Calculated properties

r2SCAN+rVV10 run on adsorbed WCl6 on a fluorinated α-Al2O3 (0001) surface carrying 15.3 bridging F atoms per nm², not dissociated, surface concentration 0.73E14 cm-2 finished: minimum nonbonded Cl(ads)···F(surf) distance = 3.23 Å, maximum change in W–Cl bond length upon adsorption = 0.001 Å
r2SCAN+rVV10 run on SiCl4 adsorbed on fluorinated rutile GeO2(110), with 5.6 terminal F and 5.6 bridging F per nm², coverage 0.93 per nm², intact finished: minimum nonbonded Cl(ads)···F(surf) distance = 3.18 Å, maximum change in Si–Cl bond length upon adsorption = 0.006 Å